Calculated properties

Formula & Case & Theory & Remark & Core-level Al 2p3/2 binding energy (from the vacuum level of the adsorbate-free surface, calibrated to one measured line) [eV] \\
\hline
bare (0001) surface of α-Al₂O₃ & surface Al atom (bonded to 3 O, and to O of the adsorbate; 0.3 Å above the adsorbate-free surface's top heavy atom) beside reacted hexafluoroacetylacetone (enol) (split into C5HF6O2 (on Al) and H (on O)), coverage 0.73 per nm² & HSE06 ΔSCF on r²SCAN+rVV10 geometries & its lab check passed, but had no case like this; its calibration, in a metal, may not carry over; other products may be lower & 78.88 \\